DFT results

Q: What does HSE06 give for Al2 Ca1 O7 Sb2 (space group R32)?
A: The net magnetic moment μ is 0.00 μB per atom.

Task: estimate the r²SCAN result for Al1 In1 O6 Zn3 (space group R3m).
Answer: modulus of rigidity (G) 57 GPa and modulus of elasticity 153 GPa

Q: What does r²SCAN give for a (111) slab of Si3 V5 (space group I4/mcm)?
A: The electron work function is 4.40 eV.

Q: What does r2SCAN, for the best-conducting or the mean polarisation give for B1 C1 Nb2 (space group Cmcm) (remark: above a zero of ε1 at 1.30 eV that is too damped to count)?
A: The lowest plasmon resonance energy (max-conductivity or avg. polarization) is 22.61 eV.

Q: What does r2SCAN, with independent particles give for HfTi2N (space group C2/m)?
A: The film extinction coefficient at 193 nm is 1.99, the optical constant n of the film at a wavelength of 193 nm is 1.63 and the layer thickness d (OD = 3, λ = 193 nm) is 54 nm.

Q: What does r2SCAN's bands fitted to HSE06's (with spin-orbit coupling) give for cubic RuSe2?
A: The SOC-included HSE06 gap of the input bands is 1.24 eV.

Q: What does HSE06 give for Ag2CO3 (space group P21/m)?
A: The computed minimum direct band gap is 2.67 eV.

Task: estimate the a fit to the RPA's screening (on r2SCAN's bands) result for Ga2SbAs (space group I-42d).
Answer: screening parameter μ 1.18 Å⁻¹

Task: estimate the r²SCAN result for O2 Pb1 Sr1 (space group P21/c).
Answer: modulus of rigidity (G) 32 GPa and modulus of elasticity 80 GPa

Task: estimate the r²SCAN result for a (001) slab of delta′-Ti2N.
Answer: E_surf 2.06 J m-2

Q: What does r²SCAN give for Ga1 Mg2 Pt1 (space group P63/mmc)?
A: The modulus of rigidity (G) is 53 GPa and the modulus of elasticity is 135 GPa.

Q: What does r²SCAN give for CaPdBi2 (space group P4/nmm)?
A: The cell volume per atom is 26.3 Å3/atom.

Task: estimate the r²SCAN result for a (100) slab of Cu4 Sr3 Zn4 (space group Immm).
Answer: E_surf 0.69 J m-2

Q: What does r2SCAN+rVV10 give for a (10-11) slab of As3 Cd4 Rb1 (space group R-3m)?
A: The E_surf is 0.53 J m-2.

Q: What does phonons at Γ and the response to a field (r2SCAN+rVV10) give for Lu2 S2 Te1 (space group Immm)?
A: The AMSET input static dielectric constant ε_0 is 13.8 and the effective POP energy is 28 meV.

Task: estimate the r2SCAN, from the Fermi surface result for Ge2 Zr1 (space group Cmcm).
Answer: average plasma frequency 3.53 eV